Compound  Symmetry  System  Functional  Remark  Result
ordered Sn0.2Ge0.8(100) slab  #12  6.1 Å film, hydrogen-capped  PBE  -  ionization energy 4.8 eV
Zr  -  film with its surfaces parallel to the (10-11) planes, about 10 Å thick  PBE  -  a 3.230 angstrom; b 6.103 angstrom; average nearest-neighbor distance 3.071 angstrom; vertical height h between the lowest and highest atoms 7.549 angstrom
NiCuAl3  #156  cobalt substituting for nickel (Co_Ni), 16.7% Co  LDA  doubtful: the k-mesh, or the interpolation on it, may be too coarse  mean density of states in a window of roughly ±0.4 eV centred on E_F 0.199 states/eV per atom
NaIn3  #225  -  PBE  -  mass per unit volume 5.670 g/cc; average nearest-neighbor distance 3.269 angstrom; a 7.550 angstrom; Na–neighbour distance averaged over the 8 closest atoms 3.269 angstrom; In–neighbour distance averaged over the 8 closest atoms 3.269 angstrom
Hf3VO8  #8  -  r2SCAN  doubtful  m_h* (harmonic average over directions) 7.330 m0
FeWCoNi  #67  -  MACE-MPA-0 (machine-learned potential)  -  volume per atom 12 A^3/atom
Ta2AgAl5  #123  mercury substituting for aluminum (Hg_Al) (next to 2 Ag, 6 Al and 4 Ta), 1 in 20  MACE-MPA-0 (machine-learned potential)  -  energy of substitution 1.4 eV
Pb2CdS2Se  P-3m1  (10-10) surface, 10.7 Å film  PBEsol  -  conduction band minimum below the vacuum level 4.4 eV
CsSbWO6  #74  -  r2SCAN  -  volume per atom 15 A^3/atom
Ta4Co2N  #227  neutral interstitial hydrogen atom (H_i), 28-atom cell  PBE  -  mean density of states in a window of roughly ±0.4 eV centred on E_F 0.879 states/eV per atom; spin polarisation near the Fermi level -10.01 %; net μ_spin per cell 7.848 Bohr magnetons; maximum local spin moment 0.738 Bohr magnetons
ordered YTa0.5Nb0.5O4  #5  phosphorus substituting for oxygen (P_O) (site 1 of 4), 1 in 16  r2SCAN  -  energy of substitution 7.7 eV
ordered Hf0.5Ti0.5ZrNbN3  #38  -  LDA  -  calculated band gap 0.0 eV